Simulation summary

- BaCr2(P2O7)2(101) (P-1): r2SCAN+U surface energy 0.80 J/m²
- PbSiTe2(10-1) (Pm): r2SCAN+rVV10 surface energy 0.37 J/m²
- Zr5Si3N(10-11) (P63/mcm): r2SCAN surface energy 2.02 J/m²
- SrSeO4(021) (P21/c): r2SCAN surface energy 0.45 J/m²